RPBE on rescaled r²SCAN geometries predicts that Cl at a vacancy trap on the Si sublattice of Pd2Si [P-62m, no. 189] (most stable of the nonequivalent Si vacancy sites, Cl neighboring 9 Pd) (remark: not checked against measurements) has a vacancy trapping energy of interstitial chlorine neglecting zero-point energy (positive when trapping is favorable) of 2.03 eV and a vacancy trap binding energy for the chlorine interstitial (attraction positive, r2SCAN ZPVE included) of 2.03 eV.